We ran DFT-LDA on Hf3SnO8 in P-43m and found that its energy relative to the Amm2 ordering is -22.71 meV per atom.